Simulation summary

Formula & Symmetry & System & Method & Remark & Result \\
\hline
amorphous InGaZnO4 (cooled at 3 K/ps) & - & O atom (of a hydroxyl; neighbours Ga at 1.90 Å (which has 4 O), Ga at 2.03 Å (5 O); H at 0.978 Å; 0.98 Å from the defect) at interstitial H (charge +1; as a hydroxyl; nearest metals Ga at 2.3 Å, Ga at 2.4 Å, In at 2.6 Å, Ga at 3.0 Å and Ga at 3.0 Å) & r2SCAN with a full core hole & such values missed their lab check; a learned potential made the glass & O K-edge XANES onset shift (same atom, with defect minus without) 1.61 eV; O K-edge absorption centroid shift relative to the same atom without the defect 0.95 eV \\
(10$\bar{1}$3) twin boundary in WC-type TaN & - & - & r2SCAN & not checked against measurements & separation energy 4.47 J/m² \\
low-quartz SiO$_{2}$(0001), initially bare with surface Si-O-Si linkages, after 2.8 O per square nanometer are each substituted with 2 F & - & 1.44 nm² cell & r2SCAN+rVV10 & a rebuilt layer, which a real surface needn't reach & Bader charge state (average net charge) of newly added F attached to 1 Si -0.86 e; mean length of the F-Si bonds formed by added F with Si coordination number 1 1.568 Å \\
NiAl & Pm-3m & free-standing 3 nm thick (100) film, 21 atomic layers, both faces Al-terminated, 300 K, current along [011] & r2SCAN & not checked against measurements & width-normalized ballistic conductance 38.5 G₀/nm; ballistic conductance per unit cross-sectional area 0.993 ×10¹⁵ S/m²; ballistic G/A as a fraction of the bulk value 0.966; conductivity normalised by its bulk value at the same constant τ 0.969 \\
amorphous InGaZnO_x (In/Ga/Zn molar ratio 2/3/1) & - & O atom (bonded to 3 Ga; 2.18 Å from the defect) at interstitial H (charge -1; as a hydroxyl; nearest metals Ga at 2.3 Å, Ga at 2.4 Å, Ga at 2.5 Å, In at 2.5 Å and In at 2.8 Å) & LAK on r2SCAN geometries & such values missed their lab check; a learned potential made the glass; it may ionize in a larger cell; metals trap two of the electrons, and in HSE06 such forms are almost never as stable as charge +1 & ¹⁷O C_Q 4.74 MHz \\
amorphous GaZnO_x (Ga/Zn = 2/1) & - & Zn atom (neighbours O at 1.95, 1.96, 2.03 and 2.46 Å; nearest metal Zn at 3.01 Å; 2.07 Å from the defect) at an O vacancy holding one H (charge 0; as H on metal; the missing O was bonded to 2 Ga and 2 Zn; nearest metals Ga at 1.9 Å, Zn at 2.1 Å, Ga at 2.1 Å, Zn at 3.2 Å and Ga at 3.2 Å) & HSE06 on r2SCAN geometries & not checked against measurements; a learned potential made the glass; the isotropic part lacks core polarization; this form is never the stable one in HSE06 & A$_{iso}$(⁶⁷Zn) 50.9 MHz; zinc-67 principal hyperfine parameter A of smallest magnitude 47.9 MHz; principal value of A(⁶⁷Zn) with the second-largest magnitude 48.1 MHz; largest-magnitude principal value of the ⁶⁷Zn hyperfine tensor 56.7 MHz \\
gas-phase reaction SnCl3Br → SnCl2Br + Cl & - & - & a collision-limit estimate on ωB97M-V//PBE0-D3(BJ) & not checked against measurements & upper bound on log10(k∞/s⁻¹) at 200 °C -20.6; upper bound on log10(k∞/s⁻¹) at 300 °C -14.0; upper bound on log10(k∞/s⁻¹) at 400 °C -9.3 \\
MoCl$_{5}$(ads) → MoCl$_{4}$(ads) + Cl(ads) on Mo(110) at a Zn precoverage of 14.3 nm⁻² & - & 1.12 nm² cell & rev-vdW-DF2 & this method missed its lab check on clean surfaces' barriers; the clean surface's value is doubtful & change in apparent activation energy relative to the clean surface, both measured from the gas phase 3.75 eV \\
an interstitial N2 molecule in amorphous In-Zn oxide (In:Zn = 1:5) & - & at a site beside a void where it rests at charge 0 as an N2 molecule, with N bonded to no metal, and N bonded to Zn at 2.21 Å, Fermi level at the conduction band minimum, against N2 gas & r2SCAN & a learned potential made the glass; not checked against measurements; without dispersion; one site in one model & defect formation energy E^f[X^q] for q = 0 1.22 eV \\
amorphous La2O3 & - & reaction La-O + HF → La-F + H-O of one molecule with one La-O bond, at one 2.39 Å bond picked as typical, with the attacked La bonded to 6 O, and the leaving O to 4 La at angles of 91°, 99° and 159° to the bond, before the molecule comes & r2SCAN+rVV10 & a learned potential made the glass & q$_{Bader}$(attacked La) 2.07 e; Bader charge of the leaving oxygen -1.39 e \\
Co & P6$_{3}$/mmc, no. 194 & - & RPBE on rescaled PBEsol geometries & not checked against measurements & bulk ballistic conductance per unit area along [2$\bar{1}$$\bar{1}$0] at 300 K 1.07 ×10¹⁵ S/m² \\
Si(100)-(2×1) surface with every surface dimer terminated by one Cl per atom & - & etch step (*Ge)2(*GeCl)SiCl + Cl(g) → (*Ge)2SiCl2 + *GeCl• (Cl• breaking the Si-Ge dimer bond, from the Si side; Ge in place of three of the site's Si neighbours), 1.18 nm² cell & RPBE//r2SCAN+rVV10 & not checked against measurements; without the halogen atom's spin-orbit coupling & E$_{ads}$ of the reactant prior to reaction (more negative = stronger binding) -0.12 eV \\